First-principles data

RbPdF<sub>4</sub> [No. 15] was studied in r²SCAN, where its volume equals 16 Å³ per atom.
Within r²SCAN, Ti<sub>6</sub>CoGe<sub>2</sub> [No. 189] is found to have an electrons per atom (filled shells, Ge 4p) of 3.2 and a band centre from the Fermi level (filled shells, Ge 4p) of -3.04 eV.
CeZn [Pm-3m] was studied in r²SCAN, where its states at the Fermi level per eV per atom of its element (Ce 5d) equals 1.19, its states at the Fermi level per eV per atom of its element (Ce 4f) equals 1.47 and its states at the Fermi level per eV per atom of its element (Zn 3d) equals 0.018.
Within r²SCAN, Y<sub>5</sub>Rh<sub>2</sub>Cu [No. 140] is found to have a width of hyperbolic range of 0.00 eV and a mean interband ε2 from 800 to 2500 nm of 42.
Within r²SCAN+rVV10, Rb<sub>2</sub>PtTeS [No. 44] is found to have a mean electron mass of 0.64 electron masses.
C<sub>12</sub>H<sub>12</sub>F<sub>6</sub>N<sub>2</sub>O<sub>4</sub>Si [No. 14] was studied in r²SCAN+rVV10, where its nearest neighbours (H–O) equals 1.00 Å, its nearest neighbours (N–H) equals 1.04 Å, its nearest neighbours (H–C) equals 1.08 Å, its nearest neighbours (C–O) equals 1.21 Å, its nearest neighbours (N–C) equals 1.33 Å and its nearest neighbours (H–F) equals 1.56 Å.
Within r²SCAN, Fe2Rh3Zn [P4/mmm] is found to have a log moment slope with log volume of 0.27 and a hydrostatic bulk modulus of 208 GPa.
Within r²SCAN+U, Ca<sub>2</sub>MnVO<sub>6</sub> [No. 2] is found to have a log moment slope with log volume of 0.32 and a hydrostatic bulk modulus of 161 GPa.
Mn<sub>8</sub>Ru [No. 139] was studied in r²SCAN, where its magnetisation equals 0.009 T and its spin polarisation at Fermi level equals 64 %.
Y<sub>3</sub>Mg<sub>2</sub>RhPt<sub>2</sub>Zn [No. 38] was studied in r²SCAN, where its states at the Fermi level per eV per atom of its element (Y 4d) equals 0.78, its states at the Fermi level per eV per atom of its element (Rh 4d) equals 0.33, its states at the Fermi level per eV per atom of its element (Pt 5d) equals 0.13 and its states at the Fermi level per eV per atom of its element (Zn 3d) equals 0.006.
HgBrF<sub>5</sub> [No. 15] was studied in r²SCAN+rVV10, where its electrons per atom (filled shells, Hg 5d) equals 9.9, its band centre from the valence band top (filled shells, Hg 5d) equals -4.58 eV, its electrons per atom (filled shells, Br 4p) equals 3.3, its band centre from the valence band top (filled shells, Br 4p) equals -4.13 eV, its electrons per atom (filled shells, F 2p) equals 5.5 and its band centre from the valence band top (filled shells, F 2p) equals -3.29 eV.
Ag<sub>3</sub>NbTe<sub>4</sub> [No. 215] was studied in GW (G0W0 from r²SCAN), where its calculated least direct gap equals 2.21 eV, its quasiparticle weight at valence top equals 0.77, its quasiparticle weight at conduction bottom equals 0.74, its calculated band gap with spin-orbit coupling equals 1.73 eV and its calculated least direct gap with spin-orbit coupling equals 2.19 eV.
Within r²SCAN, Y3PN5 [I4/mcm] is found to have a colour CIELAB (L*) of 43, a colour CIELAB (a*) of -5, a colour CIELAB (b*) of -6 and a colour CIELAB (C*) of 8.
NaCa2Al2(PO4)2(OH)F4·2H2O [P21/m] was studied in r²SCAN shifted to the HSE06 gap, where its onset of direct absorption at 1 per μm equals 8.30 eV, its calculated onset above band gap equals 0.70 eV, its onset of direct absorption at 10 per μm equals 9.16 eV, its direct absorption at 589 nm equals 0.00 per μm and its efficiency of an ideal solar cell 0.5 μm thick by direct absorption equals 0.0 %.
Within r²SCAN, Fe<sub>6</sub>AlGe [No. 65] is found to have a net moment of 1.9 μB per atom.
Within r²SCAN+rVV10, Rb<sub>2</sub>CuScBr<sub>6</sub> [No. 225] is found to have a mean Bader basin volume (Rb) of 28.7 Å³, a mean Bader basin volume (Cu) of 12.7 Å³, a mean Bader basin volume (Sc) of 10.3 Å³ and a mean Bader basin volume (Br) of 35.4 Å³.